DFT results

a 3-atom Co cluster on bare RuAl(110), lowest flat-lying form by DFT-PBEsol -> shortest Co-Co distance within the cluster 2.27 Å, shortest distance to a surface Ru atom 2.33 Å, net Bader charge on the cluster -0.58 e, net Hirshfeld spin moment on the cluster 5.7 μB, adhesion energy against the free cluster frozen in this shape (positive if bound) 9.30 eV